Calculated properties

BaCuGaPd [R3m], (11-20) face, film 8.7 angstroms in thickness by DFT-HSE06 -> computed energy gap 0.00 eV
Ca3GaIn2Mg3 [P-62m], (10-10) face, film 13.7 angstroms in thickness by DFT-HSE06 -> computed energy gap 0.00 eV
copper diselenide (CuSe2), (10-10) thin film, thickness ~10 Å, Te replacing the outermost Se atoms by DFT (LDA) -> computed energy gap 0.00 eV
CaLa2Pd2 [P4/mbm], (100) surface, 11.9 Å film by HISS -> computed energy gap 0.00 eV
BaRhIn2, (001) film, about 8 Å thick, with Mg for the outermost In by DFT-HSE06 -> computed energy gap 0.00 eV
N3V4 [I4/mmm], (100) face, film 10.1 angstroms in thickness by vdW-DF3-opt1 -> computed energy gap 0.00 eV
Ag6Al [R-3], (11-20) face, film 3.8 angstroms in thickness by DFT (LDA) -> computed energy gap 0.00 eV
CoCuP2Sr2 [P-6m2], (11-20) face, film 7.8 angstroms in thickness by HSE12s -> computed energy gap 1.12 eV
Ti6CBi2 [I4/mmm], (101) surface, 4.8 Å film by DFT-PBEsol -> computed energy gap 0.00 eV
Mn4TiV5 [P4/mmm] by DFT-PBEsol -> computed energy gap 0.00 eV
CN2Si [Pmn21] by DD-PBE0 -> computed energy gap 2.88 eV
MoNb2Te16V4W [Amm2] by r2SCAN+rVV10 -> computed energy gap 0.00 eV
AgCuZn2 [R-3m], (11-20) surface, 8.2 Å film by vdW-DF-C09 -> computed energy gap 0.00 eV
CLa6N2 [P-1], (110) face, film 12.4 angstroms in thickness by HISS -> computed energy gap 0.00 eV
GePtSn [F-43m], (110) face, film 8.8 angstroms in thickness by HISS -> computed energy gap 0.00 eV
Au3Ag [I4/mmm] by DFT-HSE06 -> computed energy gap 0.00 eV
CuCd2GaS4 [Cm] by HSE03 -> computed energy gap 0.95 eV
FeZn2 [Cmcm], (001) face, film 6.3 angstroms in thickness by DFT-HSE06 -> computed energy gap 0.00 eV
HfTaCN [R-3m] by DFT-HSE06 -> computed energy gap 0.00 eV
Mg2O8Sb2Sr [P-3] by DFT-HSE06 -> computed energy gap 4.18 eV
BBi2Pd6 [Fm-3m], (111) face, film 4.8 angstroms in thickness by vdW-DF -> computed energy gap 0.00 eV
CmO2 [Fm-3m], (111) face, film 9.3 angstroms in thickness by DFT-HSE06 (remark: doubtful) -> computed energy gap 0.00 eV
CdCu2GeSTe3 [Cm] by DFT-HSE06 -> computed energy gap 0.84 eV
CoIr2Ru3 [P-3m1] by DFT-HSE06 -> computed energy gap 0.00 eV
CoHfNiZr [Amm2], (110) face, film 3.8 angstroms in thickness by DFT-HSE06 -> computed energy gap 0.00 eV
C2F6O6S2Zn [R-3], 2D slab, 2-layer slab by rVV10 -> computed energy gap 5.37 eV
AuTa5 [Cmmm] by DFT-HSE06 -> computed energy gap 0.00 eV
TlHCl2 [P21/m], sheet, 1 layer by DFT (LDA) -> computed energy gap 3.17 eV
BiInSb2Se6 [Cm], sheet, 2 layers by HSE06+D3 -> computed energy gap 1.02 eV
Ag2Mg6Pt [P-3m1] by HISS -> computed energy gap 0.00 eV
Co2Ge2NiPd [P3m1], (11-20) face, film 6.0 angstroms in thickness by HISS -> computed energy gap 0.00 eV
MoN6Nb5 [P-31m] by DFT-HSE06 -> computed energy gap 0.00 eV